Crystal & System & Method & Remark & Initial-state Ga 1s binding-energy shift (relative to its element's mean in the defect-free film) [eV] & Initial-state Ga 1s binding-energy shift (relative to the same atom without the defect) [eV] \\
\hline
InGaZnO$_4$ in a low-density amorphous state at 5.24 g/cm³ & Ga atom (bonded to 4 O; 3.15 Å from the defect) at interstitial H (charge -1; as H on metal; nearest metals Ga at 1.6 Å, Ga at 2.5 Å, In at 2.7 Å, Ga at 3.2 Å and Ga at 3.8 Å) & r²SCAN & not checked against measurements; a learned potential made the glass; usually not the lowest form at this charge; without the cell's charged background, about 0.2 eV higher per unit of positive charge; with the core hole its sign may differ & -0.61 & 0.02 \\